Calculated properties

ilmenite-type manganese metastannate was studied in hybrid DFT (HSE06) (remark: not the ground state), where its lowest Γ-point phonon frequency excluding acoustic modes (imaginary reported as negative) equals 137.1 cm^-1.
Pt2S2SeTe [Pm] (+1.5% shear strain between [010] and [100]) was studied in LAK, where its density of electronic states g(E) within roughly 0.2 eV on either side of the Fermi level equals 0.129 states/eV per atom.
InAl3As4 [P3m1] was studied in GFN1-xTB (tight binding), where its volume per atom equals 22.7 Å3/atom.
In4NP2As [R3m, No. 160] (under an applied pressure of 2 GPa) was studied in DFT (r2SCAN), where its (V − V_0)/V_0 equals -2.597 %.
ordered In0.5Ga0.25Al0.25P [I-4, No. 82] was studied in DFT-PBEsol, where its lowest Γ-point phonon frequency excluding acoustic modes (imaginary reported as negative) equals 77.57 cm^-1, its orientation-averaged phonon thermal conductivity at 300 K equals 30.45 W/(m·K), its lattice thermal conductivity κ_⊥ (normal to c) at 300 K equals 31.25 W/(m·K), its lattice contribution to the c-axis thermal conductivity at 300 K equals 28.85 W/(m·K) and its mean κ_lat of the monoisotopic crystal at T = 300 K equals 30.68 W/(m·K).
LaCuNiP2 [I-4m2, No. 119] was studied in MACE-MPA-0 (machine-learned potential), where its bulk modulus B_0 equals 103 GPa.
D022 TaAl3 [I4/mmm] was studied in DFT (r2SCAN), where its density of electronic states g(E) within roughly 0.2 eV on either side of the Fermi level equals 0.149 states/eV per atom, its direction-averaged Drude plasma frequency equals 1.904 eV, its Drude ħω_p (ab-plane component) equals 1.874 eV, its Drude plasma energy ħω_p along the c axis equals 1.961 eV, its ρ × λ (directional average) equals 56.24 10⁻¹⁶ Ω m² and its ab-plane ρ × λ equals 63.13 10⁻¹⁶ Ω m².
Within hybrid DFT (HSE06), ordered Cd0.25Hg0.25Zn0.5Te0.75Se0.25 [Cm, No. 8] is found to have a highest Γ-point phonon frequency of the simulation cell of 180.0 cm^-1 and an enthalpy of mixing ΔH_mix from the P-42m end members CdHgZn2Se4 and CdHgZn2Te4 of 12.52 meV per atom.